We ran MS2 on Ga₂NAs (space group P-4m2, no. 115) and found that its calculated energy gap is 0.00 eV.

We ran MACE-MPA-0 (machine-learned potential) on CoNi₃Ag₂ (space group P2/m, no. 10) (remark: without LO-TO splitting) and found that its maximum zone-center phonon frequency (no LO-TO splitting) is 236 1/cm.

When Nb₂Rh (space group I4/mcm, no. 140) is calculated with PET-OMat-S (machine-learned potential), the volume per atom is 17.4 Å^3/atom.

When Ti₂CCl₂ MXene is calculated with LDA+U, the density of states within about 0.2 eV of the Fermi energy is 0.336 states/eV per atom.